DFT results

As measured, MnS (alabandite, Fm-3m) has a formation enthalpy of -49 kcal/mol (298 K). r²SCAN gives the manganese sulfide MnS [I4/mmm, tetragonal] a formation energy from the elements of -1.0 eV per atom.

r²SCAN+rVV10 predicts that Ra₂BiO₃I [P2₁/m, monoclinic] has a density ρ of 7.24 g/cm^3, an E_hull (compound itself excluded from the hull) of 17 meV atom⁻¹ and a cohesive energy (E_coh) of 4.45 eV per atom.